Computed values

| Compound | Space group | System | Functional | Remark | Result |
|---|---|---|---|---|---|
| h-BN | - | (0001) in-plane biaxial strain of +1.5% | LDA | - | energy relative to the unstrained structure 13.19 meV per atom; average in-plane normal stress (+ tensile, − compressive) 16.00 GPa |
| HgLi$_2$GeO$_4$ | #20 | uniaxially strained by +3% along [010], zero transverse strain | SevenNet-0+D3(BJ) (machine-learned potential) | - | energy relative to the unstrained structure 4.017 meV per atom; uniaxial stress (tension positive) 3.298 GPa |
| NiHfGeSi | #6 | (001) in-plane biaxial strain of +2.4% | PBEsol | doubtful | energy relative to the unstrained structure 8.945 meV per atom |
| Fe$_2$BaS$_3$ | #63 | uniaxial strain ∥ [100]: +0.75% | PET-MAD-S 1.6 (machine-learned potential) | - | energy relative to the unstrained structure 0.228 meV per atom; uniaxial stress (tension positive) 0.492 GPa |
| TiZnMnO$_4$ | #74 | uniaxial strain ∥ [001]: +0.75% | SevenNet-0 (machine-learned potential) | - | energy relative to the unstrained structure 0.225 meV per atom; uniaxial stress (tension positive) 0.841 GPa |
| MoCoS$_2$Se$_2$ | - | freestanding sheet, in-plane uniaxial ε = +1.5%, ⊥ shortest lattice translation | MACE-MPA-0 (machine-learned potential) | - | energy relative to the unstrained structure 2.073 meV per atom; uniaxial membrane stress (negative in compression) 1.416 N/m |
| Ga$_3$In$_2$AsN$_4$ | #1 | uniaxial strain ∥ [001]: +0.8% | GFN1-xTB (tight binding) | - | energy relative to the unstrained structure 0.324 meV per atom; uniaxial stress (tension positive) 0.829 GPa |
| wurtzite ZnSe | - | (0001) in-plane biaxial strain of +1% | PBEsol+D3 | - | energy relative to the unstrained structure 1.818 meV per atom; average in-plane normal stress (+ tensile, − compressive) 1.304 GPa |
| MoW$_2$Si$_6$ | #21 | uniaxial strain ∥ [001]: -1% | PBEsol | - | energy relative to the unstrained structure 1.585 meV per atom; uniaxial stress (tension positive) -3.788 GPa |
| Ag3Cu3Sn2 | Pmm2 | -2% biaxial strain in the (001) plane | PBEsol | - | energy relative to the unstrained structure 4.590 meV per atom; average in-plane normal stress (+ tensile, − compressive) -2.148 GPa |
| Pt$_5$Ba | #191 | (0001) in-plane biaxial strain of +1.5% | SevenNet-0 (machine-learned potential) | - | energy relative to the unstrained structure 4.438 meV per atom; average in-plane normal stress (+ tensile, − compressive) 2.274 GPa |
| Mn$_2$Te$_3$ | #167 | biaxially strained by +1.6% in the (0001) plane, cell otherwise fixed | MACE-MPA-0 (machine-learned potential) | - | energy relative to the unstrained structure 2.666 meV per atom; average in-plane normal stress (+ tensile, − compressive) 1.037 GPa |
| smithsonite (ZnCO$_3$) | - | biaxially strained by -3% in the (10$\bar{1}$0) plane, cell otherwise fixed | PET-OMat-S (machine-learned potential) | - | energy relative to the unstrained structure 16.10 meV per atom; average in-plane normal stress (+ tensile, − compressive) -9.381 GPa |
| GeSi2O6 | C2 | +1.6% uniaxial strain along [001] | rigid-ion Morse (force field) | - | energy relative to the unstrained structure 0.807 meV per atom; uniaxial stress (tension positive) 1.166 GPa |
| SnO | Pmn21 | +3.6% shear strain between [001] and [100] | PET-MAD-S 1.6+D3(BJ) (machine-learned potential) | - | energy relative to the unstrained structure 2.018 meV per atom; shear component of the stress tensor 0.973 GPa |
| AlYO$_3$ | #155 | (0001) in-plane biaxial strain of +2% | r²SCAN | - | energy relative to the unstrained structure 9.785 meV per atom; average in-plane normal stress (+ tensile, − compressive) 7.047 GPa |
| InCuGeSe$_4$ | #82 | (001) in-plane biaxial strain of -2% | PBEsol | - | energy relative to the unstrained structure 2.505 meV per atom |
| NiCoGeSi | #4 | (001) in-plane biaxial strain of +1.6% | SevenNet-l3i5 (machine-learned potential) | - | energy relative to the unstrained structure 2.695 meV per atom; average in-plane normal stress (+ tensile, − compressive) 2.238 GPa |
| hcp Fe | #194 | biaxially strained by +2.25% in the (10$\bar{1}$0) plane, cell otherwise fixed | EAM (force field) | - | energy relative to the unstrained structure 11.04 meV per atom; average in-plane normal stress (+ tensile, − compressive) 6.389 GPa |
| InV$_4$C$_3$ | #194 | (0001) in-plane biaxial strain of +3% | PET-OMAD-S (machine-learned potential) | - | energy relative to the unstrained structure 20.47 meV per atom; average in-plane normal stress (+ tensile, − compressive) 10.03 GPa |
| Mn$_2$LiNaS$_4$ | #25 | biaxially strained by +1% in the (001) plane, cell otherwise fixed | SevenNet-l3i5 (machine-learned potential) | not the ground state | energy relative to the unstrained structure 1.291 meV per atom; average in-plane normal stress (+ tensile, − compressive) 1.148 GPa |
| ZrNbPb$_2$O$_6$ | #123 | biaxially strained by +2% in the (001) plane, cell otherwise fixed | CHGNet 0.3.0 (machine-learned potential) | - | energy relative to the unstrained structure 12.64 meV per atom; average in-plane normal stress (+ tensile, − compressive) 6.380 GPa |
| GeSi3 | R3m | +3% biaxial strain in the (0001) plane | PET-OMat-S (machine-learned potential) | - | energy relative to the unstrained structure 21.63 meV per atom; average in-plane normal stress (+ tensile, − compressive) 5.216 GPa |
| Na4SSe | P4/mmm | +1% biaxial strain in the (001) plane | PBEsol | - | energy relative to the unstrained structure 0.392 meV per atom; average in-plane normal stress (+ tensile, − compressive) 0.562 GPa |